Compound & System & Method & Remark & Result \\
\hline
one In atom on a suspended 1H-MoS2 monolayer having a single upper-face S vacancy, with 4% biaxial tensile strain & - & rev-vdW-DF2 on r²SCAN+rVV10 geometries & the same calculation in r2SCAN+rVV10 missed its lab check & binding energy (at its deepest site, against the free atom, positive if bound) 2.44 eV; energy relative to the free atom (at the transition state for passing through) 2.02 eV \\
porous methylated silica glass (SiCOH) containing two CH3 groups per three Si (modeled by Si27C18O45H54) & reaction Si-CH3 + H2O → Si-OH + CH4 of one molecule with one Si-CH3 bond, at one 1.84 Å bond picked as typical, with the attacked Si bonded to 3 O and 1 C, and the leaving C to 3 H and 1 Si at angles of 111°, 111° and 112° to the bond, with the molecule beside it, before it reacts & r²SCAN+rVV10 & the glass is a bond-switching model & distance from the attacked Si to the leaving C 1.84 Å; distance from the attacked Si to the molecule's O 3.63 Å; distance from the molecule's O to the transferred H 0.97 Å; distance from the leaving C to the transferred H 4.85 Å \\
bare wurtzite ZnO(10-10) & ordered monolayer of the thiol C12H26S (R-SH → RS* + H*, R = dodecyl, H* on a surface anion), 4.47 molecules per nm², 3 per cell & rev-vdW-DF2 & this kind of calculation missed its lab check; such tilts were far too large & mean tilt of the tails from the surface normal 39.3 degrees \\
CrB-type ZrPd & r2SCAN structure, axes a < c < b & PBEsol & the lattice has imaginary phonons at 295 K in one or more functionals & ballistic conductance per area (across the (111) plane) 0.467 ×10¹⁵ S/m² \\